Computed values

* rhombohedral Ir3TiO8 (space group #148): optB88-vdW electronic DOS in a window of about ±0.4 eV centered on the Fermi energy 0.462 states/eV per atom
* Ga5N2PAs2 (space group Cm), neutral Ga vacancy (next to 1 N), 30-atom cell, from the pure elements: SOGGA (remark: doubtful: it includes the strain energy of another functional's geometry) formation energy E_f 1.98 eV
* rhombohedral BiScO3 (space group #148), neutral vacancy on the Bi sublattice (VBi), 30-atom simulation cell: LAK calculated widest band gap in the vicinity of the Fermi level 1.572 eV, calculated gap between the highest occupied and lowest unoccupied levels 0.000 eV
* Pd2Ag7 (space group P-31m), (10-10) surface, 4.3 Å film: LDA (remark: doubtful) E_vac − E_F 4.54 eV
* C40 tantalum digermanide(11-20) slab, d_slab = 6.6 Å: LDA electronic DOS in a window of about ±0.2 eV centered on the Fermi energy 0.492 states/eV per atom
* CdCl2, neutral Cl vacancy in a sheet, 36-atom cell: PBEsol total spin magnetic moment of the cell 1 μ_B, largest local spin magnetic moment μ_spin 0.053 μ_B
* rhombohedral In3Te2 (space group #166): PBEsol B_0 37 GPa
* AlAg5, (11-20) film, t_film ≈ 9 Å, surface ∥ parent {110}_cubic, outermost Ag → Pd: PBEsol E_vac − E_F 4.70 eV